Calculated properties

## Pt2Ti2S5O3 [Cm]
mBEEF results
remark: doubtful: it includes the strain energy of another functional's geometry
mixing enthalpy with respect to I41md TiPtO4 and I41md TiPtS4: -7.254 meV/atom